LuPO4 [P4/nbm, no. 125] was studied in r2SCAN+D3(BJ), where its static dielectric constant equals 10.9.
InYMgSiO6 [R3, no. 146] was studied in DFT (PBEsol), where its volume equals 10.2 Å³ per atom.
Ta2NbIn [P4/mmm] was studied in OFR2, where its formation energy equals 0.00 eV per atom.
Within DFT (PBEsol), Pd2P [Fm-3m, no. 225] (on the lattice of Cu2P) is found to have a density of states within about 0.2 eV of the Fermi level of 0.599 states/eV per atom and a mean Fermi velocity of 6.273 10⁵ m/s.
Within MS2, In4AlGaP2Sb4 [P1] (remark: doubtful: it includes the strain energy of another functional's geometry) is found to have a formation energy of -0.16 eV per atom.
PtSnZr2Te8 [P3m1, no. 156] was studied in TM (remark: doubtful: it includes the strain energy of another functional's geometry), where its formation energy equals -0.61 eV per atom.
AlGaHgS3Se [P1, no. 1] was studied in SevenNet-l3i5 (machine-learned potential), where its formation energy equals -0.67 eV per atom.
Mo6B3C [Amm2, no. 38] was studied in HSE06 hybrid DFT, where its density of states within about 0.2 eV of the Fermi level equals 0.384 states/eV per atom.